germanium monosulfide (Fddd, orthorhombic) / r2SCAN / formation energy relative to the convex hull: 139 meV per atom / E_coh per atom: 3.58 eV atom⁻¹ / D_calc: 4.04 g/cm^3 [measured: GeS (Pnma): cohesive energy = 715 kJ/mol, or 3.71 eV per atom (heats of formation); GeS (amorphous): density = 3.31 g/cm³ (freshly precipitated powder)]
Ba2Mg3Pt2 (C2/m) / r2SCAN / calculated band gap Eg: 0.0 eV
ZrNi4Al (F-43m, cubic) / r2SCAN / n(Zr 4d) per atom summed over filled states: 3.2 / occupied Zr 4d band center relative to the Fermi level: -3.10 eV / n(Ni 3d) per atom summed over filled states: 8.8 / occupied Ni 3d band center relative to the Fermi level: -2.28 eV / n(Al 3p) per atom summed over filled states: 2.5 / occupied Al 3p band center relative to the Fermi level: -3.88 eV
Ba2GaSn2 (Amm2, orthorhombic) / r2SCAN / mean atomic volume: 34 A^3/atom
BaMgCu2 (R-3m) / r2SCAN / partial DOS of Ba 5d states at EF per eV and Ba atom: 0.92 / partial DOS of Cu 3d states at EF per eV and Cu atom: 0.065
CeRu2CP (Cmcm, orthorhombic) / r2SCAN / plasma frequency ωp: 2.04 eV / r.m.s. Fermi speed: 2.48 ×10⁵ m/s / ρ0 × λ: 32.7 ×10⁻¹⁶ Ω m² / minimum plasma energy ħω_p: 1.59 eV / Drude plasma energy (maximum over directions): 2.45 eV / resistivity scaling figure of merit ρλ for the best axis: 26.5 ×10⁻¹⁶ Ω m²
Cs2Cu2MgBr6 (C2/m, monoclinic) / r²SCAN+rVV10 / electron effective mass mn* (density of states): 0.29 m_0 / Nc at 300 K: 3.8e+18 cm⁻³ / energy offset of the second conduction band from the first: 1.96 eV / hole effective mass: 4.2 m_0 / valence band DOS mass: 12 m_0 / NV (300 K): 1e+21 cm⁻³
YScW2N6 (C2/c, monoclinic) / r2SCAN / r2SCAN band gap without spin-orbit coupling: 2.28 eV
Ba2Ag3InGe4 (P-4m2, tetragonal) / r2SCAN / n(Ba 5p) per atom summed over filled states: 6.0 / occupied Ba 5p band center relative to the Fermi level: -13.54 eV / n(Ag 4d) per atom summed over filled states: 9.8 / occupied Ag 4d band center relative to the Fermi level: -5.06 eV / n(In 5s) per atom summed over filled states: 1.1 / occupied In 5s band center relative to the Fermi level: -6.07 eV
Sc4InC2Sb (P-6m2, hexagonal) / r2SCAN / shear modulus: 63.1 GPa / Young modulus: 156 GPa / Poisson ratio: 0.23 / D_calc: 5.00 g/cm^3 / bulk modulus under hydrostatic loading: 97.8 GPa / universal elastic anisotropy index: 0.09
Mg4In3Bi (Pmma) / r2SCAN / DOS at the Fermi level (SOC included): 0.41 per eV per atom
Ni3Pt (Cmmm, orthorhombic) / r2SCAN / partial DOS of Ni 3d states at EF per eV and Ni atom: 1.35 / partial DOS of Pt 5d states at EF per eV and Pt atom: 0.50
Hf2NbFe5B2 (P4/mbm, tetragonal) / r2SCAN / Vzz(Hf): 7.03 ×10²¹ V/m² / asymmetry parameter η of the Hf EFG tensor: 0.54 / absolute value of eQV_zz/h at the hafnium nucleus: 573 MHz / Hf NQR frequency ν_NQR (highest line): 119 MHz / Vzz(Nb): -1.27 ×10²¹ V/m² / asymmetry parameter η of the Nb EFG tensor: 0.00
Y2ZrO5 (Pnma, orthorhombic) / r2SCAN / avg. Bader charge (Y): 2.20 e / avg. Bader charge (Zr): 2.64 e / avg. Bader charge (O): -1.41 e
C16H17NO4SZn (P21) / r²SCAN+rVV10 / bulk modulus B: 12 GPa
Sc5Ni4Ga (P4/mmm, tetragonal) / r2SCAN / mean Sc Bader volume: 11.1 Å3 / mean Ni Bader volume: 20.7 Å3 / mean Ga Bader volume: 23.9 Å3